We ran HSE06 on selenium substituting for oxygen (SeO) in monoclinic HfO2 in P21/c (on O bonded to 4 Hf at 2.20 Å on average, magnetization 0 μB per cell at charge +6 and 1 μB per cell at charge +5, not the lowest-energy form at charge +6) (remark: it has rearranged away from the named sites; one charge is never the lowest (negative U); an unsure charge correction; other motions may carry the capture; the carrier changes its orbital on the way; one vibration describes it poorly; such barriers missed their lab check, and real ones can be far lower) and found that its Marcus electron-capture barrier, q = +6 is 0.70 eV.

We ran HISS on an interstitial carbon atom (C_i) in α-quartz SiO2 in P3221 (spin magnetic moments of 0 and 1 μB in charge states +2 and +1, respectively) (remark: the same atoms are lower as another defect; one charge is never the lowest (negative U); other motions may carry the capture; the carrier changes its orbital on the way; one vibration describes it poorly; such barriers missed their lab check, and real ones can be far lower) and found that its Marcus electron-capture barrier, q = +2 is 0.25 eV.

We ran r²SCAN on the divacancy (VSi–VSi) in Si (spin magnetic moments of 0 and 1 μB in charge states 0 and -1, respectively) (remark: may be a broken-symmetry spin state; the spin is unsure; such barriers missed their lab check, and real ones can be far lower) and found that its Marcus electron-capture barrier, q = 0 is 0.03 eV and its Marcus barrier for hole capture in charge state -1 is 0.21 eV.

When the vacancy-silicon pair (VN–SiN) in β-Si3N4 in P63/m (N sites: CN = 3 to Si, d_avg = 1.73 Å, and CN = 3 to Si, d_avg = 1.74 Å, M = 0 μB (q = +2), 1 μB (q = +1), metastable at q = +1) is calculated with r²SCAN (remark: such barriers missed their lab check, and real ones can be far lower), the Marcus electron-capture barrier, q = +2 is 0.99 eV, the hole capture barrier E_b (classical, CCD, initial charge state q = +1) is 0.52 eV and the Marcus barrier for hole capture in charge state +1 is 0.41 eV.

We ran HSE06 on the hydrogen-vacancy pair (H_i–V_Zn) in InGaZnO4 in P2/m (ordered cation arrangement, net magnetization 1 μB (q = 0), 0 μB (q = -1)) (remark: one charge is never the lowest (negative U); the carrier changes its orbital on the way; from an extrapolated curve; such barriers missed their lab check, and real ones can be far lower) and found that its Marcus electron-capture barrier, q = 0 is 0.14 eV, its hole capture barrier E_b (classical, CCD, initial charge state q = -1) is 0.07 eV and its Marcus barrier for hole capture in charge state -1 is 0.07 eV.

When an interstitial vanadium atom in Ge (spin magnetic moments of 3 and 4 μB in charge states +2 and +1, respectively) is calculated with r²SCAN (remark: such barriers missed their lab check, and real ones can be far lower), the Marcus electron-capture barrier, q = +2 is 1.33 eV, the hole capture barrier E_b (classical, CCD, initial charge state q = +1) is 0.50 eV and the Marcus barrier for hole capture in charge state +1 is 0.47 eV.

We ran r²SCAN on an interstitial titanium atom (Ti_i) in GaN (spin magnetic moments of 0 and 1 μB in charge states +4 and +3, respectively) (remark: such barriers missed their lab check, and real ones can be far lower) and found that its Marcus electron-capture barrier, q = +4 is 0.67 eV, its hole capture barrier E_b (classical, CCD, initial charge state q = +3) is 0.03 eV and its Marcus barrier for hole capture in charge state +3 is 0.03 eV.

We ran DD-r2SCAN on the hydrogen-vacancy pair (H_i–V_O) in monoclinic Ga2O3 (on O bonded to 4 Ga at 2.01 Å on average, magnetization 0 μB per cell at charge +3 and 1 μB per cell at charge +2, not the lowest-energy form at charge +2) (remark: one charge is never the lowest (negative U); the pair isn't bound at some charges; the host also self-traps holes; from an extrapolated curve; such barriers missed their lab check, and real ones can be far lower) and found that its Marcus barrier for hole capture in charge state +2 is 2.28 eV.

We ran HISS on a germanium interstitial (Ge_i) in zinc blende Si0.5Ge0.5 (ordered alloy, total magnetic moment 1 μB for q = +1 and 0 μB for q = 0, metastable configuration for q = +1) (remark: one charge is never the lowest (negative U); the same atoms are lower as another defect; one vibration describes it poorly; such barriers missed their lab check, and real ones can be far lower) and found that its Marcus electron-capture barrier, q = +1 is 0.29 eV, its hole capture barrier E_b (classical, CCD, initial charge state q = 0) is 0.00 eV and its Marcus barrier for hole capture in charge state 0 is 0.00 eV.

When tungsten substituting for zirconium (WZr) in monoclinic ZrO2 (spin magnetic moments of 1 and 2 μB in charge states +1 and 0, respectively) is calculated with r²SCAN (remark: the host also self-traps holes; such barriers missed their lab check, and real ones can be far lower), the Marcus barrier for hole capture in charge state 0 is 1.20 eV.

We ran HISS on a hafnium monovacancy (VHf) in HfSiO4 in I41/amd (spin magnetic moments of 0 and 1 μB in charge states 0 and -1, respectively) (remark: a lower electronic state was found; one charge is never the lowest (negative U); the carrier changes its orbital on the way; one vibration describes it poorly; such barriers missed their lab check, and real ones can be far lower) and found that its Marcus electron-capture barrier, q = 0 is 0.08 eV, its hole capture barrier E_b (classical, CCD, initial charge state q = -1) is 0.56 eV and its Marcus barrier for hole capture in charge state -1 is 0.23 eV.

We ran HSE06 on a vacancy of O in hexagonal La2O3 in P-3m1 (on the O site with 4 La neighbours at a mean 2.39 Å, net spin 0 μB at charge +2 and 1 μB at charge +1, in a metastable form at charge +1) (remark: such barriers missed their lab check, and real ones can be far lower) and found that its Marcus electron-capture barrier, q = +2 is 0.03 eV.

When a substitutional iron dopant (FeC) in cubic diamond (C) (spin magnetic moments of 0 and 1 μB in charge states 0 and -1, respectively) is calculated with r²SCAN (remark: such barriers missed their lab check, and real ones can be far lower), the Marcus electron-capture barrier, q = 0 is 0.33 eV.

When ruthenium substituting for aluminum (RuAl) in AlN (spin magnetic moments of 1 and 0 μB in charge states +2 and +1, respectively) is calculated with HISS (remark: such barriers missed their lab check, and real ones can be far lower), the Marcus barrier for hole capture in charge state +1 is 0.06 eV.

We ran r²SCAN on interstitial Rh in 4H-SiC in P63mc (net spin 1 μB at charge 0 and 0 μB at charge -1) (remark: other motions may carry the capture; the carrier changes its orbital on the way; such barriers missed their lab check, and real ones can be far lower) and found that its Marcus electron-capture barrier, q = 0 is 0.17 eV.

We ran HSE06 on an interstitial iridium atom (Ir_i) in sapphire (Al2O3) (spin magnetic moments of 0 and 1 μB in charge states -1 and -2, respectively) (remark: the same atoms are lower as another defect; one vibration describes it poorly; from an extrapolated curve; such barriers missed their lab check, and real ones can be far lower) and found that its Marcus electron-capture barrier, q = -1 is 0.26 eV and its Marcus barrier for hole capture in charge state -2 is 1.90 eV.

We ran HISS on copper substituting for hafnium (CuHf) in ordered Hf0.5Zr0.5O2 in Pc (total magnetic moment 3 μB for q = +2 and 4 μB for q = +1, metastable configuration at q = +2) (remark: the same atoms are lower as another defect; may be a broken-symmetry spin state; one charge is never the lowest (negative U); the spin is unsure; the carrier changes its orbital on the way; the host also self-traps holes; such barriers missed their lab check, and real ones can be far lower) and found that its Marcus barrier for hole capture in charge state +1 is 0.04 eV.

When chromium substituting for gallium (CrGa) in GaAs (spin magnetic moments of 2 and 3 μB in charge states +1 and 0, respectively) is calculated with DD-r2SCAN (remark: may be a broken-symmetry spin state; such barriers missed their lab check, and real ones can be far lower), the Marcus electron-capture barrier, q = +1 is 2.02 eV, the hole capture barrier E_b (classical, CCD, initial charge state q = 0) is 0.00 eV and the Marcus barrier for hole capture in charge state 0 is 0.00 eV.